Calculated properties

ωB97M-V//r2SCAN+rVV10 gives the reaction Al* + F* + HCOOH(g) → Al(HCOO)* + HF(g) at a top Al atom (originally bonded to 3 F and 3 O) on fluorine-passivated α-Al2O3(0001) with 10.2 fluorine atoms per nm² (1.37 nm² supercell with the surface rebuilt) (remark: not checked against measurements; the surface has many rebuilt forms, and lower ones may exist) a reaction energy of the ligand's uptake of -1.17 eV. r2SCAN+rVV10 predicts that the reaction Zr* + F* + iPrOH(g) → Zr(OiPr)* + HF(g) at a top Zr atom (originally bonded to 6 F; already out on the surface, 6.4 Å from its lattice site) on ZrO2(-111) (monoclinic, fluorinated surface, 18.0 F/nm²) (1.33 nm² supercell with the surface rebuilt) (remark: not checked against measurements; includes a rearrangement of the surface; the surface has many rebuilt forms, and lower ones may exist; the surface is metastable, as it has a lower form) has a reaction energy of the ligand's uptake of -0.02 eV. HSE06-D3(BJ)//r2SCAN+rVV10 gives the reaction ZrBr2* + F* + SiBr4(g) → ZrBr3* + SiFBr3(g) at the added Zr atom (originally bonded to 6 F) on β-ZrF4(100) with one extra ZrF4 unit (A = 1.54 nm² per surface cell) (remark: not checked against measurements; a state may be metastable) a reaction energy of the ligand's uptake of -0.44 eV.